Calculations on Al₂PAs (Cm) with PBE+D3(BJ) (remark: doubtful: it includes the strain energy of another functional's geometry) yield a formation energy of -0.5 eV/atom.

Calculations on Nb3Co3GeSi2 (P-6) with DFT-PBE (remark: doubtful: it includes the strain energy of another functional's geometry) yield a formation energy of -0.5 eV/atom.

With DFT-PBE, we obtain for PrCoBi (Pnma) a formation energy of -0.3 eV/atom.

Calculations on Ba3Ca (Fm-3m) with PET-OMAD-S (machine-learned potential) yield a formation energy of 0.0 eV/atom.

With DFT-PBE, we obtain for TiNbC₂ (P4/mmm) a formation energy of -0.8 eV/atom.

Calculations on Mg₃Zn₃As₄ (P-42m) with PET-OMat-S (machine-learned potential) yield a formation energy of -0.2 eV/atom.

With PET-OMat-S+D3(BJ) (machine-learned potential), we obtain for Na5LiS6 (Amm2) a formation energy of -1.0 eV/atom.

As measured, RbBr (cubic, Fm-3m) has a formation enthalpy of -394.6 kJ/mol (298 K). Calculations on B2 rubidium bromide with DFT (r2SCAN) yield a formation energy of -2.1 eV/atom.

With DFT-PBE, we obtain for Au3Ag3Bi2 (Pmm2) (remark: doubtful: it includes the strain energy of another functional's geometry) a formation energy of 0.1 eV/atom.

Calculations on W2In2PSi (Amm2) with PBE+D3(BJ) yield a formation energy of 0.1 eV/atom.

With DFT-PBEsol, we obtain for Li₃AgH₄ (R-3m) a formation energy of -0.3 eV/atom.

Calculations on AuSb4 (C2/c) with DFT-PBEsol yield a formation energy of 0.1 eV/atom.